Calculated properties

Cd2Mg5S7 [R3m] | DFT-r2SCAN | density: 2.892 g/cm³ | mean distance to the nearest neighbour: 2.460 Å | lattice constant a: 4.055 Å | lattice constant c: 69.04 Å | mean distance from the Mg site to its 4 nearest neighbours: 2.458 Å